Formula & Space group & Case & Theory & Remark & Result \\
\hline
Ag1 Mg4 Pd1 & P4/mmm & - & N12 & - & volume 18.3 Å³ per atom \\
Al1 Mn1 Pt1 Ru1 & F$\bar{4}$3m & - & DFT (PBEsol) & - & density 11.58 g/cm³; mean distance to the nearest neighbour 2.601 Å; lattice constant a 6.007 Å; mean distance from the Pt site to its 8 nearest neighbours 2.601 Å \\
Cs2 Pd1 Se2 & Immm & - & DFT (PBEsol) & doubtful & mean electron mass 0.94 electron masses \\
Al3 Pt1 Ru2 & Cmmm & at 4.5 GPa & hybrid DFT (HSE06) & - & volume 13.1 Å³ per atom \\